Ca2AgAl7 intermetallic (space group P4mm) by HSE12s => N(E) within ~0.4 eV of E_F 0.210 states/eV per atom